* TaC (P63mc), N substituting for C (site 1 of 2), 1 in 16: PBEsol N(E) within ~0.4 eV of E_F 0.377 states/eV per atom
* Ti2BSn (P6_3/mmc), neutral Ti_i, 32-atom cell: SCAN N(E) within ~0.4 eV of E_F 0.422 states/eV per atom